ordered Sc₀.₁₂₅Al₀.₈₇₅N [Cm], lithium on the scandium site (Li_Sc), ordered phase of the alloy, optimal growth conditions for incorporation, chemical potentials of -0.56 eV (Li) and -3.33 eV (Sc) relative to their elemental references by r2SCAN with HSE06 band edges (remark: the host itself is unstable; the chemical potentials are unsure; not checked against measurements) -> ΔEf(q = +3) with the Fermi energy at the VBM 2.19 eV, ΔEf(q = +2) with the Fermi energy at the VBM 2.55 eV, ΔEf(q = +1) with the Fermi energy at the VBM 3.42 eV, ΔEf(q = 0) with the Fermi energy at the VBM 3.14 eV, ΔEf(q = -2) with the Fermi energy at the VBM 6.82 eV, formation energy for EF in the middle of the band gap 1.47 eV
the reaction NH* → H* + N* on Rh(100) by harmonic transition-state theory on rev-vdW-DF2 (remark: this method missed its lab check on barriers) -> log10 of the rate constant of the forward reaction in s⁻¹ at 200 °C 0.4, log10 of the rate constant of the forward reaction in s⁻¹ at 300 °C 2.7, log10 of the rate constant of the forward reaction in s⁻¹ at 400 °C 4.3, common logarithm of the rate constant of the back reaction in s⁻¹ per site, at 300 °C and unit coverages 2.8
Ag(111) (clean surface), ordered monolayer of the phosphonic acid C11H23O3P (R-PO(OH)2 → RPO3H* + ½ H2, R = undec-10-enyl), areal density 4.63 nm⁻², 1-molecule supercell by r2SCAN+rVV10 on rev-vdW-DF2 geometries (remark: this kind of calculation missed its lab check; such changes were mostly too negative) -> work function change upon coating -0.35 eV
gas-phase dissociative ionization e⁻ + HfCl2(OMe)2 → HfCl(OMe)2⁺ + Cl + 2 e⁻ by CCSD(T)//ωB97X-D3(BJ) (remark: not checked against measurements) -> thermochemical threshold at 0 K 11.85 eV
ZrO₂:Nd (Pca2₁, 6.25% cation-site substitution, 1.56% of O sites vacant for charge balance), (001) thin film under 0% epitaxial strain, equal biaxial, one Zr₃₀Nd₂O₆₃ SQS supercell, single-domain, Cartesian 1 along the longest lattice vector of the polar cell, 3 along +P with fluorite as the zero of polarization by r2SCAN+rVV10 (remark: not checked against measurements) -> stress-form piezoelectric constant (e33) -1.72 C/m², stress-form piezoelectric constant (e31) -1.53 C/m², stress-form piezoelectric constant (e32) -1.91 C/m², stress-form piezoelectric constant (e15) -0.24 C/m², stress-form piezoelectric constant (e24) 0.70 C/m²
aqueous reaction of water with the SnO model cluster Sn(OH)-OSnOH that breaks the Sn–O bond, hydrolysis in pure water, 3 additional explicit water molecules by LC-ωPBE-D3(BJ)/SMD//B3LYP-D4 (remark: this method missed its lab check; no saddle was found, so a constrained structure stands in for it; includes the metal's uptake of water; the metal may hold too few waters; forms with a further bridge, which can be much lower, were left out) -> activation free energy ΔG‡ for breaking the Sn-O bond at 25 °C (referenced to infinitely separated reactants) -56.8 kJ/mol
hydroxylated wurtzite ZnO (10-10) with terminal OH, bridging OH and H₂O densities of 3.0, 3.0 and 3.0 nm⁻² respectively, reaction O-H* + GaMe3 → O-GaMe2* + CH4 (first ligand exchange), periodic surface cell, 1.34 nm² by r2SCAN+rVV10 -> Bader charge on the reacting H atom in the transition state 0.42 e, Bader charge on the reacting Ga atom in the transition state 1.48 e, Bader charge on the reacting C atom in the transition state -0.46 e
aqueous cleavage of the Ge-Ge bond of Ge(OGeH3)3-GeH3 (a cluster model of germanium under its native oxide) by F⁻, plus 3 explicit H2O, etchant conc. 1 M, proceeding associatively by ωB97M-V/SMD//B3LYP-D4 (remark: this method missed its lab check; rough, as its top isn't a saddle; ωB97M-V's barriers for Ge and SiGe are far above those from measured etch rates) -> ΔE‡_elec(gas) contribution to ΔG‡ (25 °C) -7.8 kJ/mol, continuum solvation component of the Gibbs free energy barrier at 25 °C 65.6 kJ/mol, ZPE contribution to ΔG‡ at 25 °C 8.6 kJ/mol, finite-temperature enthalpy correction to the Gibbs free energy barrier (without ZPVE) at 25 °C -3.4 kJ/mol, −TΔS‡ at 25 °C 67.4 kJ/mol
charge-compensated Er-doped tetragonal HfO₂ (P42/nmc) with Er on 6.25% of cation sites and vacancies on 1.56% of O sites, epitaxial constraint: polar phase (111), biaxial strain -2%, orientation of lowest energy for this phase, 1 SQS, Hf₃₀Er₂O₆₃ by r2SCAN+rVV10 (remark: this method missed its lab check; the tetragonal cell is distorted, and is tetragonal only on average) -> relative energy with respect to the ferroelectric Pca2_1 film 19.8 meV per formula unit
gold [Fm-3m], potassium diffusion by exchange with a vacancy, substituting for Au, as a complex with a vacant Au site by DFT-r2SCAN -> Bader charge of K in the lowest-energy configuration 0.73 e, m_K, lowest-energy state 0 μB, ground-state relaxation volume 8.0 Å³, minimum K-Au distance in the ground state 2.93 angstrom
third transition state in the aqueous cleavage of the Si-O bond of Si-OH at a corner of the cage Si4O6, whose other corners bear H (a cluster model of SiO2) by HF, 3 further explicit waters, etchant at 1 mol/L, associative path; at this point: Si-O breaks by ωB97M-V/SMD//B3LYP-D4 -> Si-O WBO (bond to leaving group) 0.13, intrinsic atomic orbital (IAO) charge on the Si center 1.97 e, IAO partial charge of the leaving oxygen atom -0.73 e
surface step SiH₄* + F* → SiH₃* + HF* on the Si-terminated TaSi₂(10-12) surface carrying 15.7 preadsorbed F per nm², cell cross-section 1.53 nm^2 by harmonic transition-state theory on r2SCAN+rVV10//rev-vdW-DF2 (remark: the same calculation in rev-vdW-DF2 missed its lab check on clean surfaces' barriers; the surface itself rearranges; the layer rearranges into a lower form than its reference; an adsorbed state may be short-lived; it may split as it lands; the layer rearranges into a higher form than its reference, and a lower one may exist; the layer has a lower arrangement that the search missed; the search may have missed a lower arrangement of the layer; may include a further rebuilding of the surface; a lower path, on which other bonds change too, may exist) -> log10(kf/s⁻¹) at 200 °C, per site at unit coverages -23.5, log10(kf/s⁻¹) at 300 °C, per site at unit coverages -17.4, log10(kf/s⁻¹) at 400 °C, per site at unit coverages -13.2
zinc-blende boron nitride, tungsten in an interstitial position (Wᵢ), electrically neutral by DFT-r2SCAN -> on-site spring constant k_min of tungsten in the most compliant direction 69.0 eV/Å², on-site IFC of W (intermediate axis) 72.1 eV/Å², on-site force constant of W along the stiffest direction 81.3 eV/Å²
gaseous VCl3(NMe2), name: trichloro(dimethylamido)vanadium by CCSD(T)//ωB97X-D3(BJ) (remark: not checked against measurements; a large triples correction; spin-contaminated; the ion is at best metastable) -> adiabatic ionization energy (AIE) 7.95 eV
iridium monosilicide [Pnma], copper diffusion by exchange with a vacancy, replacing iridium, paired with an iridium vacancy, b the shortest and c the longest axis by DFT-r2SCAN -> net Bader charge of the Cu atom in the transition state 0.08 e, transition-state copper magnetic moment 0 μB, relaxation volume ΔV_rel at the transition state -2.2 Å³, nearest copper-silicon distance at the transition state 2.40 angstrom, nearest copper-iridium distance at the transition state 2.69 angstrom
WOCl4 adsorbed on Si-terminated tetragonal WSi2(112) precovered with 12.1 O per nm², 1.24 nm² cell by r2SCAN+rVV10//rev-vdW-DF2 (remark: may include a further rebuilding of the surface; a rough estimate, and no saddle) -> E_pen through the adlayer (relative to the gas phase) 1.23 eV